Simulation summary

* TaPdPt2 [Pmmn], (001) surface: r²SCAN E_surf 1.91 J/m^2